Simulation summary

wurtzite AlN with Gd on 8.33% of the cation sites (stress-free, one quasi-random Al44Gd4N48 cell, uniform polarization reversal through the layered hexagonal structure) was studied in HSE06 on r²SCAN+rVV10 geometries (remark: not checked against measurements), where its switching barrier equals 230.8 meV per formula unit.
Within transition-state theory on ωB97M-V//r²SCAN+rVV10, the reaction [CHO2]* + HfCl4 → Cl* + [CHO2]HfCl3 at a full inhibitor layer of HCOOH (bound by HCOOH + NH2* → CHO2* + NH3; 4.3 per nm²) on a-Si3N4 with 4.3 NH2/nm² and 4.3 NH/nm² (1.16 nm² cell, gas at 10 Pa) (remark: not checked against measurements; its edge-sharing tetrahedra may be unusually reactive; one patch of a glass that a learned potential made; the slab has a lower form; with estimated vibrations) is found to have a log10 of the rate constant of the reaction from the adsorbed state in s⁻¹ (250 °C) of -9.2.
Within PBEsol on r²SCAN geometries, Mo at an Ta site in a-Cu50Ta50 (mean over sites) (remark: not checked against measurements; a learned potential made the glass; some hops don't start from their lowest state; only 2 sites gave a value; sites were chosen for an easy hop of the host's atom) is found to have a binding energy to a neighbouring Ta vacancy (positive if they attract) of -0.37 eV and a barrier to hop into a neighbouring Ta vacancy of 0.62 eV.
gaseous triaz⁻ (singlet, anion of: the neutral radical of the 1,3-diisopropyltriazenido ligand) was studied in ωB97X-D3(BJ), where its shortest C-H bond length equals 1.102 Å, its longest C-H bond length equals 1.110 Å, its C-C bond length equals 1.536 Å, its shortest C-N bond length equals 1.457 Å, its longest C-N bond length equals 1.467 Å and its shortest N-N bond length equals 1.287 Å.
Within harmonic transition-state theory on RPBE//rev-vdW-DF2, the surface reaction CH3NC(CH3)(O)NCH3_ads → CH3NC(CH3)O_ads + CH3N_ads over Ru(10-11) is found to have a log10 of the forward rate constant in s⁻¹ (200 °C) of 9.3, a log10 of the forward rate constant in s⁻¹ (300 °C) of 10.1, a log10 of the forward rate constant in s⁻¹ (400 °C) of 10.6 and a log10 of the backward rate constant in s⁻¹ (300 °C, per site at unit coverages) of -4.8.
SrNi3Ge2 (P63/mmc, No. 194) (r2SCAN structure) was studied in LAK, where its mean Fermi velocity equals 6.30 ×10⁵ m/s.
non-polar orthorhombic HfO2 (space group Pbcn) doped with 6.25 cat.% Gd and charge-balanced by oxygen vacancies on 1.56% of oxygen sites (stress-free, one quasi-random Hf30Gd2O63 cell) was studied in r²SCAN+rVV10, where its volume per cation site equals 36.36 Å³.
Within LAK on r²SCAN geometries, an O atom (bonded to 1 In and 2 Ga; 3.61 Å from the defect) at interstitial H (charge -1; as a hydroxyl; nearest metals In at 2.5 Å, Ga at 2.6 Å, Ga at 2.7 Å, In at 2.8 Å and Ga at 2.9 Å) in am-InGaZnO4 (remark: such values missed their lab check; a learned potential made the glass; metals trap two of the electrons, and in HSE06 such forms are almost never as stable as charge +1) is found to have a quadrupole coupling C_Q of ¹⁷O of 5.12 MHz.
Si3Ge (P-4m2) with Al on 4.17% of the Si sites (1.5×10²¹ cm⁻³) (ordered alloy, periodic array of neutral dopants, site beside 2 Si and 2 Ge, at the undoped r2SCAN lattice, site symmetry mm2, no spin-orbit coupling) was studied in HSE06 on r²SCAN geometries (remark: this method missed its lab check; another form is close in energy, and other methods may prefer it), where its calculated change in the band gap (undoped host with as many holes in jellium) equals -0.002 eV, its optical effective mass (undoped host with as many holes in jellium) equals 0.374 m_e and its unscreened plasma energy (undoped host with as many holes in jellium) equals 2.36 eV.
the gas-phase dissociative ionization e⁻ + SnCl4(OMe2) → SnCl3(OMe2)⁺ + Cl + 2 e⁻ was studied in PBE0-D3(BJ)//ωB97X-D3(BJ) (remark: not checked against measurements), where its thermochemical threshold energy at 0 K equals 10.35 eV.
Within r2SCAN meta-GGA, Hf0.5Zr0.5O2 (Pca2₁) ((111) film at 0% biaxial strain, one quasi-random Hf16Zr16O64 cell, uniform polarization reversal with the polar and spacer layers swapping roles) (remark: the same calculation in r2SCAN+rVV10 missed its lab check; another path to the same state is lower; real films switch at far lower fields) is found to have an intrinsic coercive field from the path's steepest slope (forward) of 13.3 MV/cm and an intrinsic coercive field from the path's steepest slope (backward) of 13.0 MV/cm.
the gas-phase ligand-exchange reaction BBr3 + SiH3N(CH3)2 → BBr2N(CH3)2 + SiH3Br was studied in CCSD(T)//ωB97X-D3(BJ) (remark: not checked against measurements), where its reaction enthalpy at 298 K equals -119.2 kJ/mol.
the Si–Si bond-breaking reaction between OH⁻ and SiH2(OH)-Si(GeH3)3, a cluster model for SiGe, in water (3 further explicit waters, etchant at 1 mol/L, associative path) was studied in ωB97M-V/SMD//B3LYP-D4 (remark: this method missed its lab check), where its Gibbs energy of the reactant complex relative to the separated reactants (25 °C) equals -10.8 kJ/mol, its Gibbs energy of the first transition state relative to the separated reactants (Si-O forms, 25 °C) equals 39.8 kJ/mol, its Gibbs energy of the first intermediate relative to the separated reactants (adduct, 25 °C) equals 9.9 kJ/mol, its Gibbs energy of the second intermediate relative to the separated reactants (with the bond broken and a new group on the center, 25 °C) equals -37.5 kJ/mol, its Gibbs energy of the third transition state relative to the separated reactants (H transfer, 25 °C) equals -17.0 kJ/mol and its Gibbs energy of the product complex relative to the separated reactants (25 °C) equals -97.6 kJ/mol.
A Ga atom (bonded to 4 O; 3.68 Å from the defect) at interstitial H (charge -1; as H on metal; nearest metals Zn at 1.7 Å, Zn at 1.8 Å, Zn at 2.6 Å, Zn at 3.3 Å and Zn at 3.3 Å) in amorphous GaZnO_x (Ga/Zn = 1/5) was studied in HSE06 on r²SCAN geometries (remark: such values missed their lab check; a learned potential made the glass; usually not the lowest form at this charge; the sign means little, as η is near 1), where its quadrupole coupling C_Q of ⁷¹Ga equals -15.6 MHz.
Within optB88-vdW//rev-vdW-DF2, N(CH3)3 adsorbed on the Ir(111) surface (remark: the same calculation in rev-vdW-DF2 missed its lab check on binding energies) is found to have a harmonic free energy of adsorption at 10 Pa (200 °C) of -0.13 eV, a harmonic free energy of adsorption at 10 Pa (300 °C) of 0.14 eV and a harmonic free energy of adsorption at 10 Pa (400 °C) of 0.40 eV.
Within r²SCAN+rVV10, wz-Al0.83Sc0.17N with a cation-site Lu concentration of 16.7% (stress-free, one quasi-random Al32Sc8Lu8N48 cell) (remark: this method missed its lab check) is found to have an optical permittivity perpendicular to c of 5.01 and an optical permittivity along c of 5.20.
the gas-phase reaction CH3CH(CH3)NCHCHNH → CH3CHNCHCHNH + CH3 was studied in CCSD(T)//PBE0-D3(BJ), where its reaction enthalpy at 298 K equals 303.0 kJ/mol.
the ring-opening reaction between aqueous HF2⁻ and the strained-SiO2 model compound SiF2O(SiH2O) via Si–O scission at SiF2-O (3 further explicit waters, etchant at 1 mol/L, associative path) was studied in r²SCAN-D4/SMD//B3LYP-D4 (remark: this method missed its lab check), where its Gibbs energy of the reactant complex relative to the separated reactants (25 °C) equals 22.2 kJ/mol, its Gibbs energy of the first intermediate relative to the separated reactants (adduct, 25 °C) equals -46.7 kJ/mol, its Gibbs energy of the second transition state relative to the separated reactants (2 H transfers, 25 °C) equals -46.2 kJ/mol, its Gibbs energy of the second intermediate relative to the separated reactants (adduct, 25 °C) equals -63.3 kJ/mol, its Gibbs energy of the third transition state relative to the separated reactants (Si-F forms, Si-O breaks and 4 H transfers, 25 °C) equals -27.0 kJ/mol and its Gibbs energy of the product complex relative to the separated reactants (25 °C) equals -148.8 kJ/mol.
An O atom (bonded to 3 In and 1 Ga; 2.71 Å from the defect) at interstitial H (charge +1; as a hydroxyl; nearest metals In at 2.5 Å, In at 2.7 Å, In at 2.7 Å, Ga at 2.8 Å and Ga at 2.9 Å) in amorphous InGaO_x (In/Ga = 3/1) was studied in r2SCAN meta-GGA (remark: not checked against measurements; a learned potential made the glass; includes a lasting rearrangement of the glass; without the cell's charged background, about 0.2 eV higher per unit of positive charge; with the core hole its sign may differ), where its initial-state O 1s binding-energy shift (relative to its element's mean in the defect-free film) equals 0.21 eV and its initial-state O 1s binding-energy shift (relative to the same atom without the defect) equals 0.13 eV.
Within unimolecular rate theory on CCSD(T)//PBE0-D3(BJ), gaseous SiI3OH (10 Pa in 100 Pa of N2) (remark: the same calculation in ωB97M-V missed its lab check on main-group rates) is found to have a log10 of the total one-step unimolecular decomposition rate in s⁻¹ (100 °C) of -18.5, a log10 of the total one-step unimolecular decomposition rate in s⁻¹ (200 °C) of -11.9, a log10 of the total one-step unimolecular decomposition rate in s⁻¹ (300 °C) of -7.5, a log10 of the total one-step unimolecular decomposition rate in s⁻¹ (400 °C) of -4.4 and a temperature at which the total one-step unimolecular decomposition rate reaches 0.01 s⁻¹ of 510 °C.
Within a collision-limit estimate on ωB97M(2)//PBE0-D3(BJ), the gas-phase reaction MoF5(hmds) → MoF5 + hmds (hmds: bis(trimethylsilyl)amido) (remark: not checked against measurements) is found to have a log10 of an upper bound on the high-pressure rate constant in s⁻¹ (200 °C) of -6.8, a log10 of an upper bound on the high-pressure rate constant in s⁻¹ (300 °C) of -1.8 and a log10 of an upper bound on the high-pressure rate constant in s⁻¹ (400 °C) of 1.7.
Within PBEsol on r²SCAN geometries, Mo substituting for Rh at the (111) coherent twin boundary in Rh (Fm-3m, No. 225) (remark: not checked against measurements) is found to have a segregation energy (on the site nearest the fault plane, negative if bound) of -0.071 eV and a segregation energy (on the lowest site near the fault, negative if bound) of -0.095 eV.
an added oxygen atom in amorphous TaC (mean over cells) was studied in r2SCAN meta-GGA (remark: not checked against measurements; a learned potential made the glass), where its zero-point correction to the activation energy of permeation (from triplet O2 gas) equals 0.03 eV.
Substitutional Mg on the Ca site (Mg_Ca) in alpha-CaF2 (in the growth that favours it most, with chemical potentials relative to the elements of 0 eV for Mg and -1.2 eV for Ca) was studied in r²SCAN with HSE06 band edges (remark: not checked against measurements), where its formation energy with Fermi level at valence band top (charge 0) equals 0.93 eV, its formation energy with Fermi level at valence band top (charge -1) equals 10.67 eV, its formation energy with Fermi level at valence band top (charge -2) equals 19.39 eV and its formation energy with Fermi level in mid gap equals 0.93 eV.
HfO2 (polar orthorhombic Pca2₁) doped with Nd on 18.8% of the cation sublattice and charge-balanced by vacancies on 4.69% of O sites (stress-free, one quasi-random Hf26Nd6O61 cell, single domain, axis 1 the long one and 3 along the polarization as counted from fluorite) was studied in GGA-PBEsol (remark: not checked against measurements; the polar phase is strongly distorted), where its elastic constant C44 equals 73 GPa, its elastic constant C55 equals 66 GPa and its elastic constant C66 equals 86 GPa.
Within r²SCAN ΔSCF on HSE06 geometries, a Si atom (bonded to 1 O at 1.69 Å and 2 Ge at 2.46 to 2.47 Å; 0.0 Å from the defect's centre; at the Si0.75Ge0.25/SiO2 interface at the channel's lower face) at a Si dangling bond (backed by two Ge and one O) (charge -1; at the Si0.75Ge0.25/SiO2 interface at the channel's lower face) in a stack of HfO2/SiO2/Si0.75Ge0.25(001) (channel strained to Si) (remark: atoms' shifts narrowly missed their lab check; one small model of the interface; the alloy is an ordered stand-in; the frozen core made Si's shifts 12% too large in test molecules) is found to have a core-level Si 2p binding-energy shift (relative to the mean line inside the Si0.75Ge0.25 without the defect) of -0.34 eV.
Within RPBE//rev-vdW-DF2, CH2NCHC(CH2)O* dissociation to CH2C(O)CHNCH* + H* at the (111) surface of copper (remark: not checked against measurements) is found to have a reaction energy (each species adsorbed separately) of 0.74 eV.
Ni(CH2CHCH2)* → Ni(CH2CHCH)* + H* on Al-precovered Al/Ni-terminated NiAl(110) (12.8 Al/nm²) (0.94 nm² cell) was studied in optB88-vdW//rev-vdW-DF2 (remark: the same calculation in rev-vdW-DF2 missed its lab check on clean surfaces' barriers; the barrier may be too high, as the path starts above the reactants' lowest state; the surface itself rearranges; the barrier may be too low, as DFT didn't follow the whole path), where its activation barrier from the adsorbed reactant equals 1.98 eV and its reverse activation barrier from the separately adsorbed products equals 1.25 eV.
Within scalar-relativistic ωB97M-V, an isolated neutral Fe–Ga atom pair (lowest electronic state found, head-on collision, by centre-of-mass energy) (remark: not checked against measurements) is found to have a distance of closest approach (at 1 eV) of 1.862 Å, a distance of closest approach (at 3 eV) of 1.721 Å, a distance of closest approach (at 10 eV) of 1.489 Å, a distance of closest approach (at 30 eV) of 1.250 Å, a distance of closest approach (at 100 eV) of 0.987 Å and a distance of closest approach (at 300 eV) of 0.759 Å.
Within r2SCAN meta-GGA, tetragonal SnO2 (P42/mnm) with 4.17% of the Sn atoms replaced by Ti (1.1×10²¹ cm⁻³) (periodic array of neutral dopants, at the undoped r2SCAN lattice, no spin-orbit coupling) (remark: not checked against measurements) is found to have a shift of the valence band edge on doping (aligned at the host's cores) of 0.035 eV, a spectral weight kept by the valence band edge of 99 %, a share of the valence band edge on Ti of 0.0 %, a shift of the conduction band edge on doping (aligned at the host's cores) of 0.146 eV, a spectral weight kept by the conduction band edge of 95 % and a share of the conduction band edge on Ti of 0.8 %.
Within ωB97M-V/C-PCM//B3LYP-D4, borosilicate glass B-O scission by HF (aqueous, cluster model B(OH)F-OSi(OH)3) (3 further explicit waters, etchant at 1 mol/L, an alternative to the lowest path found, associative path) (remark: this method missed its lab check) is found to have a Gibbs energy barrier at 25 °C (largest rise from the reactants or any minimum reached first) of 47.5 kJ/mol.
Within r2SCAN meta-GGA, the Si vacancy on the Pd/Si-terminated (11-21) surface of Fe2P-type Pd2Si (top atoms shifted to the lowest form found in the cut's own cell) (remark: this method missed its lab check on pure metals' adatoms; may depend on the cell's size; may not be converged with the cell's size; the crystal distorts easily, so it may depend on the cell) is found to have a migration barrier (across [11-2]) of 1.87 eV and an activation energy of diffusion, formation plus migration (across [11-2], stoichiometric crystal at 300 °C) of 2.75 eV.